{"formula": "(2×1)-reconstructed Si0.5Ge0.5(100) with each dimer atom capped by a single Cl", "case": "surface Ge atom (bonded to 2 Cl, Si and Ge; 2.1 Å below the adsorbate-free surface's top heavy atom) beside intact adsorbed O2, θ = 0.82 nm⁻²", "xc": "r2SCAN on r2SCAN+rVV10 geometries", "remark": "one random arrangement of the alloy; at best metastable, as a reacted form is lower; a bond of the surface opens", "ground-state q_Bader(Ge) [e]": 0.59}
{"formula": "Ge substituting for W in amorphous W64B20N16", "case": "mean of the per-site values", "xc": "DFT-r2SCAN", "remark": "a learned potential made the glass", "QTAIM charge of Ge [e]": -0.04, "Bader volume of Ge [Å³]": 13.7, "magnetic moment of Ge [μ_B]": 0, "first-neighbour distance of the Ge atom [Å]": 2.29}
{"formula": "bare Ge(100), with buckled dimers (p(2×2))", "case": "surface Ge atom (bonded to 3 Ge, and to Cl of the adsorbate; 0.6 Å below the adsorbate-free surface's top heavy atom) beside intact adsorbed TiCl4, coverage 0.78 per nm²", "xc": "r2SCAN on r2SCAN+rVV10 geometries", "ground-state q_Bader(Ge) [e]": 0.26, "Q_Bader of Ge (final state, incl. core-hole charge) [e]": 0.04}
{"formula": "low quartz (SiO2)", "case": "complex of a Ge-for-Si substitution and an interstitial Li atom, charge +1, atom: Ge with 4 O at 1.72 to 1.77 Å, part of the defect", "xc": "DFT-r2SCAN", "Ge Bader charge q (ground state) [e]": 2.58}
{"formula": "Ge on Ta's site in amorphous Ta50Si20N30", "case": "mean over sites", "xc": "DFT-r2SCAN", "remark": "a learned potential made the glass", "QTAIM charge of Ge [e]": -0.03, "Bader volume of Ge [Å³]": 16.5, "magnetic moment of Ge [μ_B]": 0, "first-neighbour distance of the Ge atom [Å]": 2.14}
{"formula": "amorphous Ti38B25N37 with one added Ge atom", "case": "inserted into the largest voids, then relaxed, average over sites", "xc": "DFT-r2SCAN", "remark": "a learned potential made the glass", "atoms-in-molecules (AIM) charge on Ge at the saddle of the easiest diffusion jump [e]": 0.10, "volume of the Bader basin of Ge at the easiest hop's saddle [Å³]": 16.7, "atomic magnetic moment of Ge at the saddle of the minimum-barrier hop [μ_B]": 0, "d_NN(Ge) at the saddle point of the lowest-barrier hop [Å]": 2.00}
{"formula": "C1 Mo2", "sg": "Pbcn", "case": "Ge interstitial migration, lattice constants a < c < b", "xc": "DFT-r2SCAN", "net Bader charge of the Ge atom in the transition state [e]": -0.19, "Ge magnetic moment at the saddle point [μ_B]": 0, "relaxation volume at the saddle point [Å³]": 17.0, "d_min(Ge-Mo) at the TS [Å]": 2.25, "d_min(Ge-C) at the TS [Å]": 2.77}
{"formula": "α-quartz GeO2", "sg": "P3121", "case": "interstitial H next to interstitial H, charge 0, atom: Ge with 4 O at 1.74 to 1.75 Å, 3.4 Å from the defect", "xc": "DFT-r2SCAN", "Ge Bader charge q (ground state) [e]": 2.52, "Δq_Bader(Ge) relative to the pristine bulk [e]": 0.00}
{"formula": "monoclinic ZrO2", "sg": "P2_1/c", "case": "complex of a Ge-for-Zr substitution and a Si-for-Zr substitution, charge -2, atom: Ge with 3 O at 1.89 to 2.32 Å, part of the defect", "xc": "DFT-r2SCAN", "Ge Bader charge q (ground state) [e]": 1.41}
{"formula": "Ta5N6", "sg": "P63/mcm", "case": "Ge migration by the interstitial mechanism", "xc": "DFT-r2SCAN", "QTAIM charge of Ge in the ground-state configuration [e]": 1.73, "m_Ge, lowest-energy state [μ_B]": 0, "relaxation volume Ω_rel of the lowest-energy state [Å³]": 7.1, "shortest Ge-N distance in the lowest-energy state [Å]": 2.09}
{"formula": "Pd2Si", "sg": "P-62m", "case": "interstitial Ge", "xc": "DFT-r2SCAN", "q_Bader(Ge) [e]": 0.37, "local magnetic moment on Ge [μ_B]": 0, "relaxation volume ΔV_rel [Å³]": 18.2, "minimum Ge-Pd distance [Å]": 2.40, "minimum Ge-Si distance [Å]": 2.82}
{"formula": "Al1 Sc1", "sg": "Pm-3m", "case": "Ge-for-Al substitution", "xc": "DFT-r2SCAN", "q_Bader(Ge) [e]": -1.84, "local magnetic moment on Ge [μ_B]": 0, "relaxation volume ΔV_rel [Å³]": -1.3, "minimum Ge-Sc distance [Å]": 2.87, "minimum Ge-Al distance [Å]": 3.45}
{"formula": "Si2 W1", "sg": "I4/mmm", "case": "Ge-for-W substitution", "xc": "DFT-r2SCAN", "q_Bader(Ge) [e]": 0.02, "local magnetic moment on Ge [μ_B]": 0, "relaxation volume ΔV_rel [Å³]": 7.7, "minimum Ge-Si distance [Å]": 2.68, "minimum Ge-W distance [Å]": 3.16}